Calculated properties

crystal	case	functional	remark	result
amorphous SiO2 with 4.1 OH per nm²	band of the symmetric C-H stretch of CH3 bonded to N (3 modes per cell) at the reacting site after the step O-H* + Hf(NEtMe)4 → O-Hf(NEtMe)3* + HNEtMe, 1.5 nm² cell	rev-vdW-DF2	one small patch, and a learned potential made the glass; the product may have lower forms	mean length of the bonds involved in the stretch 1.108 Å
otherwise hydrogen-terminated Si(111) surface	band of the Si-H stretch of SiH bonded to three Si (one mode per cell) at the reacting site after the step GeH4(g) → GeH3* + H* (at two neighbouring top atoms (bare Si and bare Si)), cell area 1.2 nm²	r2SCAN+rVV10	the product may have lower forms	mean length of the bonds involved in the stretch 1.495 Å; longitudinal Cartesian force constant between the bonded atoms 15.8 eV/Å²